First-principles data

We ran HSE06 hybrid DFT on a Sb atom occupying a Sn lattice site (Sb<sub>Sn</sub>) in hexagonal CrSnO<sub>2</sub> [No. 194] (1/8 substitution) and found that its DOS within ~0.4 eV of E<sub>F</sub> is 0.092 states/eV per atom, its spin polarisation of the electronic states near the Fermi level is -0.67 %, its M<sub>tot</sub> per cell is 23.75 Bohr magnetons and its maximum local spin moment is 2.670 Bohr magnetons.
When the neutral Bi vacancy (V<sub>Bi</sub>) in tetragonal La<sub>3</sub>Sn<sub>4</sub>Bi [No. 140] (supercell of 32 atoms) is calculated with HSE03, the DOS within ~0.4 eV of E<sub>F</sub> is 0.506 states/eV per atom.
When As substituting for Al in γ-TiAl [P4/mmm] (1 in 16) is calculated with BEEF-vdW, the DOS within ~0.4 eV of E<sub>F</sub> is 0.858 states/eV per atom.
When a neutral As vacancy in Cu5SnAs [P4/mmm] (28-atom cell) is calculated with HSE06 hybrid DFT, the DOS within ~0.4 eV of E<sub>F</sub> is 0.214 states/eV per atom.
We ran DFT (PBEsol) on the neutral Au vacancy (V<sub>Au</sub>) in tetragonal CaAuF<sub>4</sub> [No. 140] (supercell of 24 atoms) (remark: doubtful: the average over energy may be far from the value at the Fermi level itself, and can even change the other way) and found that its DOS within ~0.4 eV of E<sub>F</sub> is 0.313 states/eV per atom.
We ran DFT (PBEsol) on an As atom occupying a Pb lattice site (As<sub>Pb</sub>) (9-fold site) in orthorhombic Sr<sub>5</sub>Pb<sub>3</sub>F [No. 69] (1/12 substitution) and found that its DOS within ~0.4 eV of E<sub>F</sub> is 0.528 states/eV per atom.
We ran r2SCAN+rVV10 on an In atom occupying a Pd lattice site (In<sub>Pd</sub>) (8-fold site) in orthorhombic Sr<sub>2</sub>CaPd<sub>3</sub>Sb<sub>4</sub> [No. 21] (1/9 substitution) and found that its DOS within ~0.4 eV of E<sub>F</sub> is 0.354 states/eV per atom.
When ZrTi4Mn [C2/m] is calculated with DFT (PBEsol), the DOS within ~0.4 eV of E<sub>F</sub> is 1.031 states/eV per atom, the Hill-averaged shear modulus G<sub>H</sub> is 56.57 GPa, the Young's modulus E in the Hill approximation is 147.9 GPa and the ν (Hill average) is 0.308.
We ran r2SCAN+D3(BJ)+SOC on Cu3Au-type ScIr<sub>3</sub> and found that its DOS within ~0.4 eV of E<sub>F</sub> is 0.871 states/eV per atom.
When monoclinic Pb<sub>3</sub>Sn<sub>2</sub>HgTe<sub>6</sub> [No. 6] is calculated with HSE12 (remark: doubtful: the average over energy may be far from the value at the Fermi level itself, and can even change the other way), the DOS within ~0.4 eV of E<sub>F</sub> is 0.099 states/eV per atom.
We ran PBEsol+SOC on a Eu atom occupying a Sr lattice site (Eu<sub>Sr</sub>) (next to 2 Pd and 10 Sn) in orthorhombic Sr<sub>2</sub>PdSn<sub>3</sub> [No. 69] (dopant: Eu, 25%) and found that its DOS within ~0.4 eV of E<sub>F</sub> is 0.846 states/eV per atom, its M<sub>tot</sub> per cell is 6.833 Bohr magnetons, its maximum local spin moment is 6.502 Bohr magnetons and its maximum absolute m<sub>orb</sub> over all atomic sites is 0.405 Bohr magnetons.
We ran HSE06 hybrid DFT on cubic ScPt<sub>7</sub> [No. 225] and found that its DOS within ~0.4 eV of E<sub>F</sub> is 0.738 states/eV per atom.
When the neutral Sc vacancy (V<sub>Sc</sub>) (site 3 of 3) in orthorhombic Sc<sub>5</sub>Rh<sub>6</sub>Ga [No. 71] (supercell of 24 atoms) is calculated with r2SCAN meta-GGA, the DOS within ~0.4 eV of E<sub>F</sub> is 0.328 states/eV per atom.
When trigonal Ti<sub>8</sub>Al<sub>2</sub>C<sub>3</sub>N<sub>3</sub> [No. 164] is calculated with mBEEF, the DOS within ~0.4 eV of E<sub>F</sub> is 0.311 states/eV per atom.
We ran r2SCAN meta-GGA on tetragonal MgYSc<sub>2</sub>O [No. 123] and found that its DOS within ~0.4 eV of E<sub>F</sub> is 0.682 states/eV per atom.
We ran DFT (PBEsol) on a B atom occupying a Ge lattice site (B<sub>Ge</sub>) in tetragonal HgGeSb<sub>2</sub> [No. 122] (dopant: B, 25%) and found that its DOS within ~0.4 eV of E<sub>F</sub> is 0.311 states/eV per atom.
We ran HSE06 hybrid DFT on Zr substituting for In in InBi [P4/nmm] (1 in 16) (remark: doubtful: it relaxed to a cell whose proportions differ from the given one's by over 8%) and found that its DOS within ~0.4 eV of E<sub>F</sub> is 0.263 states/eV per atom.
We ran HSE06 hybrid DFT on the neutral Pt vacancy (V<sub>Pt</sub>) in tetragonal Mo<sub>6</sub>PtAl [No. 115] (supercell of 32 atoms) and found that its DOS within ~0.4 eV of E<sub>F</sub> is 0.559 states/eV per atom.
We ran HSE06 hybrid DFT on a Sn atom occupying a Mg lattice site (Sn<sub>Mg</sub>) in monoclinic MgAu<sub>3</sub>Cu [No. 15] (1/6 substitution) and found that its DOS within ~0.4 eV of E<sub>F</sub> is 0.234 states/eV per atom.
When an As atom occupying a Ge lattice site (As<sub>Ge</sub>) (site 2 of 7) in rhombohedral SnGe<sub>11</sub> [No. 146] (1/44 substitution) is calculated with DFT-LDA, the DOS within ~0.4 eV of E<sub>F</sub> is 0.147 states/eV per atom.
When cubic BaPt<sub>4</sub>In [No. 216] is calculated with rMS-RPBEl (remark: doubtful), the DOS within ~0.4 eV of E<sub>F</sub> is 0.377 states/eV per atom.
We ran DFT (PBEsol) on a Ti atom occupying a Hf lattice site (Ti<sub>Hf</sub>) in tetragonal HfSb<sub>2</sub> [No. 129] (1/8 substitution) and found that its DOS within ~0.4 eV of E<sub>F</sub> is 0.370 states/eV per atom.
When Ga substituting for Au (11-fold site) in Au2Zn3Sn2 [P63/mmc] (1 in 12) is calculated with r2SCAN+SOC, the DOS within ~0.4 eV of E<sub>F</sub> is 0.308 states/eV per atom.
When orthorhombic Y<sub>2</sub>ScNiCu<sub>2</sub>Al<sub>3</sub> [No. 38] is calculated with HSE06 hybrid DFT, the DOS within ~0.4 eV of E<sub>F</sub> is 0.560 states/eV per atom.
We ran DFT (PBEsol) on the neutral Br vacancy (V<sub>Br</sub>) in rhombohedral Mo<sub>3</sub>S<sub>3</sub>Br [No. 148] (supercell of 28 atoms) and found that its DOS within ~0.4 eV of E<sub>F</sub> is 0.535 states/eV per atom.
We ran BEEF-vdW on the neutral Ge vacancy (V<sub>Ge</sub>) (site 1 of 2) in tetragonal Y<sub>8</sub>Ge<sub>5</sub>Sn [No. 82] (supercell of 28 atoms) and found that its DOS within ~0.4 eV of E<sub>F</sub> is 0.651 states/eV per atom.
When tetragonal MgHfPt<sub>14</sub> [No. 123] is calculated with HSEsol, the DOS within ~0.4 eV of E<sub>F</sub> is 0.770 states/eV per atom.
We ran HSE06 hybrid DFT on a neutral Hf-on-V antisite in Hf2V3Co [R-3m] (24-atom cell) and found that its DOS within ~0.4 eV of E<sub>F</sub> is 0.585 states/eV per atom.
When MgCu3Ga2 [P63/mmc] is calculated with mBEEF, the DOS within ~0.4 eV of E<sub>F</sub> is 0.273 states/eV per atom.
We ran r2SCAN meta-GGA on rhombohedral Hf<sub>2</sub>Ta<sub>2</sub>V<sub>3</sub>C<sub>7</sub> [No. 166] and found that its DOS within ~0.4 eV of E<sub>F</sub> is 0.410 states/eV per atom.
When a Zn atom occupying a Fe lattice site (Zn<sub>Fe</sub>) in cubic perovskite SrFeO<sub>3</sub> (1/8 substitution) is calculated with r2SCAN+rVV10, the DOS within ~0.4 eV of E<sub>F</sub> is 0.120 states/eV per atom, the spin polarisation of the electronic states near the Fermi level is 9.65 %, the M<sub>tot</sub> per cell is 25.98 Bohr magnetons and the maximum local spin moment is 3.251 Bohr magnetons.
When a neutral Zr-on-W antisite in Zr2WMoC4 [P2/m] (32-atom cell) is calculated with r2SCAN+D3(BJ), the DOS within ~0.4 eV of E<sub>F</sub> is 0.310 states/eV per atom.